{"compound": "one chlorine atom introduced into the amorphous Ru72B28 structure", "system": "in one cell, at the most stable site, with nearby atoms Ru 2.24, Ru 2.27, Ru 2.30, Ru 2.39, Ru 2.68 Å away, without zero-point energy", "method": "PBEsol on rescaled r2SCAN geometries", "remark": "not checked against measurements; a most stable site has a host atom moved to another place, and a lower one may have been missed; a learned potential made the glass", "dissolution energy per atom from gaseous Cl2 at the most stable site [eV]": 1.48}
{"compound": "one nitrogen atom introduced into the amorphous Ta75Si25 structure", "system": "in one cell, at the most stable site, with nearby atoms Ta 2.12, Ta 2.13, Ta 2.16, Ta 2.17, Ta 2.25, Ta 2.38 Å away, without zero-point energy", "method": "r2SCAN meta-GGA", "remark": "not checked against measurements; the glass itself settled at a site, which makes this unsure; a most stable site has a host atom moved to another place, and a lower one may have been missed; a learned potential made the glass", "dissolution energy per atom from gaseous N2 at the most stable site [eV]": -3.18}
{"compound": "an extra O atom in amorphous TaB2", "system": "in one cell, at the most stable site, with nearby atoms B 1.48, Ta 2.08, Ta 2.14, Ta 2.19 Å away, without zero-point energy", "method": "RPBE on rescaled r2SCAN geometries", "remark": "not checked against measurements; a learned potential made the glass", "lowest site solution energy per atom referenced to gaseous O2 in its triplet state [eV]": -2.10}
{"compound": "an extra B atom in amorphous TiN", "system": "mean over cells, without zero-point energy", "method": "r2SCAN meta-GGA", "remark": "not checked against measurements; the glass itself settled at a site, which makes this unsure; a most stable site has a host atom moved to another place, and a lower one may have been missed; a learned potential made the glass", "per-atom solution energy at the ground-state site, relative to α-rhombohedral boron [eV]": -0.28}
{"compound": "one chlorine atom introduced into the amorphous Ru70Ta30 structure", "system": "in one cell, at the most stable site, with nearby atoms Ru 2.30, Ru 2.35, Ru 2.41, Ta 2.51, Ta 2.59, Ru 2.74, Ta 3.00, Ta 3.06 Å away, without zero-point energy", "method": "r2SCAN meta-GGA", "remark": "not checked against measurements; a most stable site has a host atom moved to another place, and a lower one may have been missed; a learned potential made the glass", "dissolution energy per atom from gaseous Cl2 at the most stable site [eV]": 1.46}
{"compound": "one boron atom introduced into the amorphous Ru50Ta50 structure", "system": "in one cell, at the most stable site, with nearby atoms Ru 2.11, Ru 2.14, Ru 2.19, Ru 2.31, Ta 2.37, Ta 2.46, Ta 2.55, Ta 2.80 Å away, without zero-point energy", "method": "r2SCAN meta-GGA", "remark": "not checked against measurements; a learned potential made the glass", "per-atom solution energy at the ground-state site, relative to α-rhombohedral boron [eV]": -1.38}
{"compound": "one argon atom introduced into the amorphous WSi2 structure", "system": "mean over cells, without zero-point energy", "method": "PBEsol on rescaled r2SCAN geometries", "remark": "not checked against measurements; a site's energy may be too low, if the glass itself settled; a cell of the glass isn't fully settled; a most stable site has a host atom moved to another place, and a lower one may have been missed; a learned potential made the glass", "solution energy at the most stable site per atom, from Ar gas [eV]": 4.21}
{"compound": "one carbon atom introduced into the amorphous Ta75Si25 structure", "system": "mean over cells, without zero-point energy", "method": "RPBE on rescaled r2SCAN geometries", "remark": "not checked against measurements; the glass itself settled at a site, which makes this unsure; a most stable site has a host atom moved to another place, and a lower one may have been missed; a learned potential made the glass", "heat of solution per atom at the most favorable site, relative to diamond [eV]": -1.68}
{"compound": "one boron atom introduced into the amorphous Ta4N5 structure", "system": "in one cell, at the most stable site, with nearby atoms N 1.44, N 1.44, N 1.47, Ta 2.55, Ta 2.56, Ta 2.77, Ta 2.85, Ta 3.01 Å away, without zero-point energy", "method": "r2SCAN meta-GGA", "remark": "not checked against measurements; a most stable site has a host atom moved to another place, and a lower one may have been missed; a learned potential made the glass", "per-atom solution energy at the ground-state site, relative to α-rhombohedral boron [eV]": -0.50}
{"compound": "one chlorine atom introduced into the amorphous Ta4N5 structure", "system": "in one cell, at the most stable site, with nearby atoms Ta 2.43, Ta 2.57, Ta 2.72, Ta 3.11 Å away, without zero-point energy", "method": "PBEsol on rescaled r2SCAN geometries", "remark": "not checked against measurements; a cell of the glass isn't fully settled; a most stable site has a host atom moved to another place, and a lower one may have been missed; a learned potential made the glass", "dissolution energy per atom from gaseous Cl2 at the most stable site [eV]": -1.15}